| Formula | Space group | System | Theory | Remark | Result |
|---|---|---|---|---|---|
| substitutional N on the O site in amorphous In-Zn-O (In:Zn = 1:5) | - | at an O site originally bonded to Zn at 1.94 Å, In at 2.09 Å, In at 2.25 Å | DD-PBE0 | a learned potential made the glass; not checked against measurements, and a related check on crystals missed; one site in one model; may include the glass's own relaxation | (-/+) thermodynamic transition level below the conduction band edge 0.61 eV; (-/+) thermodynamic transition level above the valence band edge 2.22 eV |
| antipolar o-Hf0.5Zr0.5O2 (100) film (Pbca, freestanding, 6 cation layers thick) | - | indexed on a 10.0 × 5.2 × 5.1 Å cell, Hf and Zr in alternate planes, with 2 × (O replaced by NH) on each face per 27 Å² cell | r2SCAN+rVV10 | not checked against measurements; sensitive to the arrangement of H; the k-mesh can miss a band edge | average ionization potential of the two surfaces 5.64 eV; electron affinity averaged over both surfaces 1.90 eV; calculated band gap Eg (counting any surface states) 3.73 eV |
| gas-phase reaction CF2 → CF + F | - | - | a collision-limit estimate on CCSD(T)//PBE0-D3(BJ) | not checked against measurements | log10 of the upper-bound first-order rate constant (s⁻¹) in the high-pressure limit at 200 °C -39.6; log10 of the upper-bound first-order rate constant (s⁻¹) in the high-pressure limit at 300 °C -29.7; log10 of the upper-bound first-order rate constant (s⁻¹) in the high-pressure limit at 400 °C -22.8 |
| wurtzite (B4) ZnO with a bare (10-10) surface | - | O atom (in MoO2; bonded to Mo, and to Zn of the surface; one of 2 alike) of the adsorbed product of the step MoO2Cl* → MoO2* + Cl* (earlier: MoO2Cl2 dissociates at its bond to Cl), coverage 0.75 per nm² | PBEsol ΔSCF on r2SCAN+rVV10 geometries | not checked against measurements; the product may have lower forms | O 1s XPS chemical shift referenced to the O atom bonded to Mo in the free MoO2Cl2 molecule -3.15 eV |
| Al(C2H5)3 adsorbed on the (110) facet of Al3Ta with Al as the terminating layer | - | - | rev-vdW-DF2 | this method missed its lab check; some starts fell apart, so it may be short-lived | adsorbate binding energy (negative = attractive) -1.42 eV; formation energy E_f with respect to solid aluminum and gaseous CH4 and H2 2.99 eV |
| gaseous Mo(MeCp)(CO)2(NO)⁺ | - | cation of: dicarbonyl(methylcyclopentadienyl)(nitrosyl)molybdenum | ωB97M-V//ωB97X-D3(BJ) | - | spin multiplicity of the ground state 2 |
| glassy ZrO2 | - | one He atom, at one cell's bottleneck, in a ring of 4 Zr and 4 O atoms, centred 1.55 Å from the nearest atom of the undisturbed glass, closest contact He to O 2.03 Å | r2SCAN on r2SCAN+rVV10 geometries | not checked against measurements; a learned potential made the glass; bonds of the glass change | percolation barrier for permeation through the glass, measured from the free gas 1.81 eV; migration energy Em (deepest site to the peak of the lowest-barrier path across the glass) 1.41 eV |
| HF + Si(SiH3)(OSiH3)3 reaction yielding SiF(SiH3)(OSiH3)2 + SiH3(OH) in water | - | undissociated molecules at 1 mol/L in pure water, no explicit solvent | LC-ωPBE-D3(BJ)/SMD//B3LYP-D4 | checked against only a few measurements; the continuum hydrates HF too weakly | Gibbs free energy change for the reaction at 25 °C -22.3 kJ mol⁻¹ |
| gas-phase ligand exchange Ir(EtCp)(cod) + Al(CH3)3 → Ir(CH3)(cod) + Al(EtCp)(CH3)2 | - | cod: 1,5-cyclooctadiene | ωB97M-V//ωB97X-D3(BJ) | - | quantum tunnelling correction factor at 100 °C from the Eckart model for the highest transition state 1; quantum tunnelling correction factor at 200 °C from the Eckart model for the highest transition state 1; quantum tunnelling correction factor at 300 °C from the Eckart model for the highest transition state 1; quantum tunnelling correction factor at 400 °C from the Eckart model for the highest transition state 1 |
| C15 HfW2 | Fd-3m, no. 227 | r2SCAN structure | LAK | - | ρ₀ × λ, isotropic constant electron mean free path 17.5 ×10⁻¹⁶ Ω m² |
| clean RuAl(110) surface | - | C atom (in C8H10O2Ru; bonded to O and Ru, and to 2 Ru and Al of the surface; one of 2 alike) of reacted tricarbonyl(2,3-dimethylbutadiene)ruthenium (split into C8H10O2Ru (on Al and Ru) and CO (on Ru)), coverage 1.00 per nm² | PBEsol ΔSCF on r2SCAN+rVV10 geometries | its lab check passed, but had no case like this; other products may be lower | C 1s core-level binding energy relative to EF (calibrated against one experimental peak) 285.40 eV |
| Al3Sc | Pm-3m, no. 221 | free-standing (100) nanofilm (thickness 1.02 nm), 5 atomic layers, both faces Al-terminated, with 6 F atoms/nm² adsorbed in an ordered layer on the top face | PBEsol on rescaled r2SCAN geometries | not checked against measurements | surface binding energy per adsorbed F atom with respect to ½ F2 (negative if favourable, not ZPE-corrected) -4.21 eV |
| wurtzite Al0.67Sc0.33N in which Mg replaces 6.25% of the cations and 2.08% of the N sites are left vacant for charge compensation | - | stress-free, one quasi-random Al29Sc16Mg3N47 cell | LDA | - | basal-plane static dielectric constant at fixed strain 10.02; static k value along c at fixed strain 14.45 |
| B1 MgO | - | C substituting for O (C_O), charge -2, Oh symmetry, local vibrational mode: the only one, 3-fold degenerate | r2SCAN | its lab check passed, but had no case like this | Δω_harm (¹²C→¹³C at defect C) -23.9 1/cm |
| t-ZrO2:Ca (P42/nmc) with 3.12% Ca on the cation sublattice and 1.56% charge-compensating V_O on the O sublattice | - | clamped to the polar phase's (111) plane at +1% biaxial strain, in its own lowest orientation, one quasi-random Zr31CaO63 cell | HSE06 on r2SCAN+rVV10 geometries | the same calculation in r2SCAN+rVV10 missed its lab check | energy above the polar Pca2_1 film 20.8 meV per formula unit |
| gas-phase dissociative ionization e⁻ + Sn(acac) → Sn⁺ + acac + 2 e⁻ | - | acac: acetylacetonato | ωB97M-V//ωB97X-D3(BJ) | not checked against measurements | 0 K thermochemical threshold energy 10.58 eV |